Computed values

When hexagonal HSeY (No. 187) is calculated with AMSET (r2SCAN's bands fitted to HSE06's, with spin-orbit coupling), the μh (p = 10¹⁹ cm⁻³, 300 K, AMSET) is 211 cm² V⁻¹ s⁻¹, the Fröhlich scattering rate for holes in the pristine material at 300 K is 31.0 per ps and the fraction of hole scattering due to polar phonons in the pure crystal at 300 K is 98 %.